At the r2SCAN+rVV10 level, BaPtAuSb2 (#11) shows an imaginary part of the interband dielectric function at 3 eV of 11 and an imaginary part of the interband dielectric function at 5 eV of 7.9. At the r2SCAN shifted to the HSE06 gap level, NaGd(NH2)4 (#15) shows a direct-transition absorption onset at α = 1 × 10⁴ cm⁻¹ of 4.47 eV, a calculated absorption edge offset above Eg of 0.18 eV, a direct-transition absorption onset at α = 10 × 10⁴ cm⁻¹ of 5.24 eV, a direct-transition absorption coefficient α(589 nm) of 0.00 per μm and a η_max of an ideal 0.5 μm thick solar cell (direct transitions only) of 0.0 %. According to r2SCAN+rVV10 shifted to the HSE06 gap, CsK3H4 (I4/mmm) has a zero-frequency electronic refractive index of 1.62, an electronic dielectric constant of 2.64, a refractive index at 589 nm of 1.67, a long-wavelength refractive-index anisotropy of 0.007, a birefringence at 589 nm of 0.007 and an Abbe value of 17. According to r2SCAN, CaAc2Si2 (#127) has an imaginary part of the interband dielectric function at 3 eV of 14 and an imaginary part of the interband dielectric function at 5 eV of 7.0.